DFT results

TiNb2AlC2 (space group P63/mmc), on the lattice of HfNb2AlC2 by r²SCAN => electronic density of states near the Fermi level (within about 0.4 eV) 0.326 states/eV per atom
Ru2VO6 (space group Cmmm) by r²SCAN => electronic density of states near the Fermi level (within about 0.4 eV) 0.498 states/eV per atom, energy relative to the ordered P42/mnm structure -3.495 meV per atom
AgCu8In3 (space group R3m) by BLYP => electronic density of states near the Fermi level (within about 0.4 eV) 0.360 states/eV per atom
InGa6N4As3 (space group R3m), -1% biaxial strain in the (0001) plane by HSE06 => electronic density of states near the Fermi level (within about 0.4 eV) 0.075 states/eV per atom, E(ε) − E(0) 2.319 meV per atom, average of the two in-plane principal stresses (tension taken as positive) -2.264 GPa
Ti2Co2SiGe (space group Pmc21), Pmc21 order with 67% unlike pairs by r²SCAN => electronic density of states near the Fermi level (within about 0.4 eV) 0.709 states/eV per atom, energy difference ΔE with respect to the Pmc21 arrangement having 25% dissimilar-atom pairs -0.794 meV per atom
SrFeCr2O8 (space group P-3m1), -1% uniaxial strain along [11-20] by HSE06 => electronic density of states near the Fermi level (within about 0.4 eV) 0.161 states/eV per atom, near-EF spin polarization -100 %, maximum site-projected spin moment 4.053 μ_B
Hf2Zr2RuRh3 (space group P1) by HSE06 => electronic density of states near the Fermi level (within about 0.4 eV) 0.332 states/eV per atom
Pt3Ni2CuAl6 (space group Cmmm) by LDA => electronic density of states near the Fermi level (within about 0.4 eV) 0.348 states/eV per atom